DFT results

compound	symmetry	case	method	remark	result
CsCuAs	C2/m	neutral As vacancy, 36-atom cell	DFT (r2SCAN)	-	average displacement of first-nearest-neighbor atoms away from the defect site 0.051 Å; largest displacement magnitude among host-lattice atoms 0.166 Å
Ga4N2PSb	Pmm2	-	hybrid DFT (HSE06)	-	DOS within ~0.4 eV of EF 0.110 states/eV per atom
alpha-tin(II) oxide	-	Ge replacing Sn, substituted fraction x = 1/16	DFT-LDA	-	DOS within ~0.4 eV of EF 0.055 states/eV per atom
TiCoAl2	R-3m	-	PET-OMat-S (machine-learned potential)	doubtful: the cell is unstable against strain in DFT	bulk modulus B 113 GPa
MgPt6Bi	P4/mmm	neutral Bi vacancy, 32-atom cell	HISS	-	DOS within ~0.4 eV of EF 0.525 states/eV per atom
TaW3	Immm	-	r2SCAN+rVV10	doubtful: it includes the strain energy of another functional's geometry	formation energy per atom -0.09 eV atom⁻¹
YAuSi	P6_3mc	Zr replacing Y, substituted fraction x = 1/8	DFT (r2SCAN)	doubtful	energy of substitution 1.14 eV
HfSnS2(11-20) slab	R-3m	d_slab = 13.9 Å	DFT (PBEsol)	-	work function φ 4.26 eV